Calculated properties

Formula & Space group & Theory & Lowest optical phonon at the zone centre (negative if imaginary) [cm⁻¹] \\
\hline
Ga$_4$BSbAs$_4$ & Imm2 & PET-OMAD-S (machine-learned potential) & 53.45 \\